DFT results

At the r²SCAN level, rhombohedral Ba₇Ti₂Ta₄O₂₁ (R3̄m) (at a temperature of 600 K) shows a median free path (heat carriers) of 9.3 nm, a median speed (heat carriers) of 2.5 km/s and a median lifetime (heat carriers) of 3.7 ps.
According to r²SCAN+U, orthorhombic MnSeO₄ (Cmcm) has a mean on site force constant (Mn) of 127 N/m, a mean on site force constant (Se) of 927 N/m and a mean on site force constant (O) of 256 N/m.